Calculated properties

Task: estimate the PET-OMat-S (machine-learned potential) result for Ir3NiB3 in R-3.
Answer: incompressibility 246 GPa

Q: What does rev-vdW-DF2 give for the Cd(Al) defect in yttrium aluminum germanide (YAlGe) in I4/mmm (1/10 substitution)?
A: The electronic DOS in a window of about ±0.4 eV centered on the Fermi energy is 0.414 states/eV per atom.